formula	symmetry	case	functional	remark	defect formation energy [eV]
Cd5HgTe6	P1	neutral Hg-on-Te antisite (site 1 of 6), 24-atom cell, from the pure elements	PBEsol+D3	doubtful: it includes the strain energy of another functional's geometry	2.99